Simulation summary

Calculations on Sr2BiGaS5 [Cmc2_1] (T = 300 K) with r2SCAN+rVV10 yield a third-order force as a percentage of the second-order force for classical thermal displacements of 20, a percentage contribution of four-phonon processes to the scattering of heat-carrying phonons of 11 and an off-diagonal contribution to lattice thermal conductivity in percent of 10.
With DFT (r2SCAN), we obtain for YTOS [I4/mmm] (T = 600 K) a third-order force as a percentage of the second-order force for classical thermal displacements of 22, a percentage contribution of four-phonon processes to the scattering of heat-carrying phonons of 11 and an off-diagonal contribution to lattice thermal conductivity in percent of 18.
With DFT (r2SCAN), we obtain for BaNd2PdO5 [P4/mbm] (T = 600 K) a third-order force as a percentage of the second-order force for classical thermal displacements of 22, a percentage contribution of four-phonon processes to the scattering of heat-carrying phonons of 18 and an off-diagonal contribution to lattice thermal conductivity in percent of 31.
Calculations on Mn2GeO4 [Pnma] (at 300 K) with r2SCAN+U yield a third-order force as a percentage of the second-order force for classical thermal displacements of 16, a percentage contribution of four-phonon processes to the scattering of heat-carrying phonons of 10 and an off-diagonal contribution to lattice thermal conductivity in percent of 13.